crystal; case; method; mean distance to the nearest neighbour [Å]; spacing of the two layers' centres [Å]
Cd1 F2; ultrathin sheet, bilayer, 0° twist, F atop Cd; PBE+D3(BJ); 2.286; 3.536
Br1 Cl1 Pt1; ultrathin sheet, bilayer, parallel stacking, Br over Br; PBE+D3(BJ); 2.569; 5.052